Calculated properties

[B1WC] Cs2NaMnH6 (P-3m1), +1.5% biaxial strain in the (0001) plane: net moment = 0.2 μB/atom
[PBEsol] CrTa2Se4 (chromium tantalum selenide) (C2/m): net moment = 0.5 μB/atom
[LDA] Zn2In3MnS8 (R-3m): net moment = 0.2 μB/atom
[rev-vdW-DF2] Mo1 S2 Te2 Ti1 (P-6m2), (0001) plane strained biaxially by +1.5%: net moment = 0.0 μB/atom
[r²SCAN] TaRhCoZn intermetallic (F-43m), (110) plane strained biaxially by +1.2%: net moment = 0.3 μB/atom
[PBEsol] Tl2PuCl6 (thallium plutonium chloride) (P-3m1): net moment = 0.4 μB/atom
[r²SCAN] TiTa2MoO6 (titanium tantalum molybdenum oxide) (R3): net moment = 0.2 μB/atom
[r²SCAN] CoAu3In3Sn (Pmm2), spins alternating (100) planes: net moment = 0.0 μB/atom
[HSE06] TaRuCoAl intermetallic (Pmmm), with the lattice vectors of TaRuCoCu (remark: doubtful: a missing or small moment may come from starting with too little spin, or none): net moment = 0.0 μB/atom
[LDA] Ti3CrCN (Amm2), spins parallel: net moment = 0.0 μB/atom
[optB86b-vdW] VFeIrNi (Pmmm), -1% biaxial strain in the (001) plane (remark: doubtful): net moment = 0.4 μB/atom
[PBEsol] Gd2O3 (gadolinium oxide) (P63/mmc): net moment = 2.8 μB/atom